Calculated properties

| Formula | Space group | Functional | Remark | Result |
|---|---|---|---|---|
| chalcopyrite-type zinc germanium phosphide(110) surface | - | r2SCAN+rVV10 | - | ionization potential (IP) 5.6 eV |
| MnIrSe | F-43m | r2SCAN meta-GGA | - | compression modulus 135 GPa |
| Ba2LaAlO5(102) surface | I4/mcm, #140 | r2SCAN meta-GGA | perhaps lowered by a distortion | γ_surf 0.5 J m⁻² |
| KGa3O5(101) surface | P212121, #19 | r2SCAN meta-GGA | - | γ_surf 0.9 J m⁻² |